formula  space group  case  functional  remark  result
Ag2InGaTe4 (silver indium gallium telluride)  I-4  -  r²SCAN  -  cell volume per atom 32.4 Å^3/atom
Sc3InS  Pnma  (010) surface  r²SCAN  on the Sc side of (010), with the saddle 0.46 eV below the gas  kinetic barrier to dissociative adsorption of NH3 gas with the r2SCAN meta-GGA 0.00 eV
BaSr4O5  R-3m  -  r²SCAN+U  -  bulk modulus B0 89 GPa
UNiRu2  P4/mmm  (111) surface  PET-MAD, on structures that it relaxed and DFT didn't  on (111), next to Ni and Ru  H2 dissociation final-state energy EFS (adjacent fragments, ML potential energies and geometries) -1.63 eV
HfBr  R-3m  -  r²SCAN+D4  -  cell volume per atom 24.6 Å^3/atom
LaMnO5As  P-1  -  HSE  -  computed smallest direct band-gap energy Eg,dir 3.62 eV; computed band gap in the presence of spin-orbit coupling 3.57 eV
NiZnAl4 intermetallic  I41/amd  (1 0 3) surface, nonmagnetic calculation  r²SCAN  -  specific surface energy 1.41 J/m2
Rb2SnO3 (rubidium tin oxide)  Cmcm  -  HSE  -  ΔEf -1.57 eV per atom